Ga9Ni2Sr in P6/mmm, substitutional indium on the gallium site (In_{Ga}) (2-fold site), 1 in 18 | r2SCAN meta-GGA (remark: doubtful: the cell's symmetry or starting geometry may have kept it from a lower structure) | ⟨d⟩ from the doped site to its 2 NNs: 2.422 angstrom